Simulation summary

Task: estimate the DFT-PBEsol result for URe3O12 (uranium rhenium oxide) in Im-3m.
Answer: mean atomic volume 14.3 A^3/atom

Q: What does GFN1-xTB (tight binding) give for 1T-ZrSe2 (remark: doubtful: it relaxed to a cell whose proportions differ from the given one's by over 8%)?
A: The mean atomic volume is 24.4 A^3/atom.

Q: What does DFT-r2SCAN give for intermetallic NbCo in Pmma?
A: The mean atomic volume is 13.9 A^3/atom.

Task: estimate the PET-MAD-S 1.6 (machine-learned potential) result for TiNb2C2 (titanium niobium carbide) in C2/c.
Answer: mean atomic volume 12.8 A^3/atom

Task: estimate the DFT-PBEsol result for Ba8Au2P in C2/m.
Answer: mean atomic volume 46.6 A^3/atom

Q: What does DFT-r2SCAN give for RuPtO4 in P21/c?
A: The mean atomic volume is 10.6 A^3/atom.

Q: What does DFT-r2SCAN give for MgCd2STe2 in P3m1?
A: The mean atomic volume is 31.3 A^3/atom.

Q: What does MACE-MPA-0 (machine-learned potential) give for intermetallic MnGa3 in P4_2/mnm?
A: The mean atomic volume is 16.7 A^3/atom.

Q: What does DFT-r2SCAN give for ordered Hg0.4Zn0.6Se0.2S0.6Te0.2 in Pm?
A: The mean atomic volume is 24.5 A^3/atom.

Task: estimate the SevenNet-l3i5+D3(BJ) (machine-learned potential) result for La2SSe2 in Cmcm.
Answer: mean atomic volume 27.9 A^3/atom

Q: What does rev-vdW-DF2 give for Y2CBrCl in P1?
A: The mean atomic volume is 22.7 A^3/atom.

Task: estimate the DFT-PBEsol result for intermetallic Ta6CuPd3 in Amm2 (remark: doubtful: it relaxed to a cell whose proportions differ from the given one's by over 8%).
Answer: mean atomic volume 16.1 A^3/atom

Q: What does DFT-r2SCAN give for ordered HfPtZn0.25Cd0.75 in P-1?
A: The mean atomic volume is 18.2 A^3/atom.

Task: estimate the r2SCAN+SOC result for ordered Zr0.5Ti0.5Pd in P4/mmm.
Answer: mean atomic volume 17.0 A^3/atom

Q: What does DFT-PBEsol give for intermetallic FeRhCoGa in F-43m?
A: The mean atomic volume is 12.3 A^3/atom.

Task: estimate the r2SCAN+SOC result for intermetallic BaCa2Mg in P4/mmm.
Answer: mean atomic volume 42.5 A^3/atom

Q: What does DFT-r2SCAN give for ZrZn2Sb (zirconium zinc antimonide) in I-4m2?
A: The mean atomic volume is 18.6 A^3/atom.

Q: What does MACE-MPA-0 (machine-learned potential) give for Zr4Cu4AlGa3 in P-43m?
A: The mean atomic volume is 18.2 A^3/atom.

Task: estimate the DFT-PBEsol result for Au6InSb (gold indium antimonide) in P-6m2.
Answer: mean atomic volume 18.4 A^3/atom

Q: What does DFT-r2SCAN give for Sc2Ni3Sn2 in Cm?
A: The mean atomic volume is 16.8 A^3/atom.

Q: What does r2SCAN+D3(BJ) give for InGaS3 (indium gallium sulfide) in Cmc2_1?
A: The mean atomic volume is 22.2 A^3/atom.

Task: estimate the DFT-PBEsol result for Li4Nb4S7O in Cm.
Answer: mean atomic volume 14.7 A^3/atom

Q: What does optB88-vdW give for Hf3Ti2NbCoSb2 in Amm2?
A: The mean atomic volume is 19.3 A^3/atom.

Q: What does DFT-PBEsol give for ordered Hf0.2Ti0.8Zn in P4/mmm?
A: The mean atomic volume is 15.4 A^3/atom.

Q: What does DFT-PBEsol give for HfRh3Ge2 (hafnium rhodium germanide) in P6_3/mmc?
A: The mean atomic volume is 14.9 A^3/atom.

Task: estimate the DFT-PBEsol result for Be2GeSiAs3P in P1.
Answer: mean atomic volume 18.7 A^3/atom

Q: What does DFT-PBEsol give for TaW2MoN4 in P-6m2?
A: The mean atomic volume is 10.1 A^3/atom.

Task: estimate the r2SCAN+D3(BJ) result for Al2S2Se in C2/m.
Answer: mean atomic volume 21.0 A^3/atom

Task: estimate the DFT-r2SCAN result for ordered Zr1.5Ti0.5V3Ir in R3m.
Answer: mean atomic volume 16.1 A^3/atom

Task: estimate the PET-OMat-S (machine-learned potential) result for TiWRu3Co2Ni in I2_12_12_1.
Answer: mean atomic volume 13.0 A^3/atom

Q: What does r2SCAN50 give for CsRbH2BrCl3 in C2?
A: The mean atomic volume is 29.4 A^3/atom.

Q: What does DFT-PBEsol give for intermetallic MoTi2Al3 in Pm?
A: The mean atomic volume is 15.4 A^3/atom.